compound & symmetry & experimental value & theory & result \\
\hline
LiTcO2F4 & P-421m & - & r2SCAN+rVV10 & electron effective mass in the ab plane 10 m_e \\
SnS & #83 & SnS (Pnma): electron mass 0.45 m_e (density-of-states, approximate); SnS (orthorhombic, Pnma): electron mass 0.45 m_e (density-of-states) & r2SCAN+rVV10 & electron effective mass in the ab plane 0.68 m_e; electron effective mass m_e* along the c direction 2.3 m_e \\
Tm(SeO3)F & P21/c & - & r2SCAN & m_n* at 9° to the bc-plane normal 1.0 m_e; electron effective mass along the b axis 1.7 m_e; electron m* at 9° relative to the c axis 3.5 m_e \\
Rb3BiPa2O9 & P-3m1 & - & r2SCAN & electron effective mass in the ab plane 6.3 m_e; electron effective mass m_e* along the c direction 36 m_e \\
Sc₂AlCrO₆ & #146 & - & r2SCAN+U & electron effective mass in the ab plane 26 m_e \\
SrAg₂MnCl₆ & #148 & - & r2SCAN+U+rVV10 & electron effective mass in the ab plane 0.39 m_e; electron effective mass m_e* along the c direction 0.44 m_e \\
Ba2ZnGeO & P21/m & - & r2SCAN+rVV10 & electron effective mass along the b axis 0.38 m_e; conduction-band effective mass at 5° from [101] 0.47 m_e; conduction-band effective mass at 8° from [10−1] 2.4 m_e \\
InRhI6 & C2 & - & r2SCAN+rVV10 & conduction-band effective mass at 6° from [101] 0.81 m_e; electron effective mass along the b axis 1.4 m_e; conduction-band effective mass at 6° from [10−1] 4.8 m_e \\
Cs2Cu2PdBr6 & C2/m & - & r2SCAN+rVV10 & electron effective mass along the b axis 1.0 m_e; electron effective mass m_e* along the c direction 3.2 m_e \\
C₁₂H₁₀N₂ & #7 & - & r2SCAN+rVV10 & effective mass m_n* for electrons 5° away from the a axis 0.63 m_e; electron effective mass along the b axis 3.1 m_e; electron effective mass at 5° from c* 6.2 m_e \\
SrLaVO₄ & #107 & - & r2SCAN+U & electron effective mass in the ab plane 0.56 m_e \\
Cs₃YF₆ & #139 & - & r2SCAN & electron effective mass in the ab plane 0.48 m_e; electron effective mass m_e* along the c direction 0.65 m_e \\